{"compound": "NiK4P2S8", "space_group": "P-1, #2", "method": "GGA-PBEsol", "remark": "without LO-TO splitting", "top optical phonon [cm-1]": 583}
{"compound": "Cu3TaS3Te", "space_group": "R3m", "system": "+2.25% shear strain between [0001] and [1-100]", "method": "TM", "energy relative to the unstrained cell [meV/atom]": 1.063, "shear stress [GPa]": 0.772}
{"compound": "1T-titanium diselenide", "system": "under uniaxial strain of +3.6% in the [11-20] direction", "method": "r²SCAN", "density of states within about 0.2 eV of the Fermi level [states/eV per atom]": 0.224, "mean Fermi velocity [10⁵ m/s]": 2.929}
{"compound": "La2CdAl7", "space_group": "P4mm", "method": "PET-OMAD-S (machine-learned potential)", "shear modulus (Hill average) [GPa]": 21.19, "Young's modulus (Hill average) [GPa]": 57.39, "elastic constant C11 [GPa]": 84.62, "elastic constant C12 [GPa]": 57.04, "elastic constant C13 [GPa]": 51.38, "elastic constant C33 [GPa]": 101.8}
{"compound": "Bi2RbTlS4", "space_group": "C2, #5", "method": "r²SCAN", "hole mass (harmonic mean over directions) [m_e]": 0.585}
{"compound": "Mg3Zn3Se5Te", "space_group": "P3m1, #156", "method": "PET-OMAD-S (machine-learned potential)", "energy of formation [eV/atom]": -0.84}
{"compound": "PtNb5", "space_group": "Cmmm, #65", "method": "GGA-PBEsol", "density [g/cm³]": 10.74, "mean distance to the nearest neighbour [Å]": 2.772, "lattice constant a [Å]": 4.579, "lattice constant b [Å]": 13.44, "lattice constant c [Å]": 3.312, "mean distance from the Nb site to its first shell of neighbours [Å]": 2.969}
{"compound": "Sr2CdSe3", "space_group": "Immm", "method": "MACE-MPA-0 (machine-learned potential)", "remark": "without LO-TO splitting", "top optical phonon [cm-1]": 150}